DFT results

[SevenNet-l3i5 (machine-learned potential)] Ga2CaSiN4 (space group I-42m): bulk modulus = 143 GPa
[r2SCAN0] chalcopyrite cadmium silicon phosphide, biaxial ε∥ = +2%, (100) plane: calculated minimum vertical band gap = 2.942 eV; vs measured: unstrained CdSiP2 (I-42d): smallest direct gap 2.71 eV (300 K, reflectance spectra)